CaLa2ZrO6 (space group R3) by DFT-HSE06 → average volume per atom 15.0 A^3/atom
HgZn3S2Se2 (space group Pmm2) by rSCAN → computed Eg^dir 1.122 eV
CaPN (space group P21/m), at the lattice parameters of CaAsN by DFT-HSE06 (remark: without LO-TO splitting) → ω_max(Γ) 918 cm-1
Mg2RuSn (space group P63/mmc) by vdW-DF2 → electronic DOS in a window of about ±0.2 eV centered on the Fermi energy 0.659 states/eV per atom
ordered Hg0.5Cd0.5S (space group Cm) by Stillinger-Weber (force field) (remark: without LO-TO splitting) → ω_max(Γ) 370 cm-1
MgScRh4 (space group F-43m), on the lattice of MgLaRh4 by DFT-r2SCAN → mean distance to the closest neighbouring atom 2.801 Å, avg. NN distance at the Sc site (16 neighbors) 3.143 Å
Ta2Ir (space group I4/mcm) by vdW-DF-C09 → electronic DOS in a window of about ±0.2 eV centered on the Fermi energy 0.839 states/eV per atom
AgCuSn (space group Cc) by DFT-HSE06 → electronic DOS in a window of about ±0.2 eV centered on the Fermi energy 0.229 states/eV per atom